1. GaSb [F-43m], under a constant hydrostatic pressure of 8 GPa, in shear on (111) along [11-2], other stresses relaxed, stress and strain counted from the hydrostatic state: r2SCAN meta-GGA shortest interatomic distance d(Ga–Sb) at the highest stress for pairs that were neighbours before straining 2.55 Å, d_max(Ga–Sb) at peak stress over pairs that are neighbors at zero strain 2.58 Å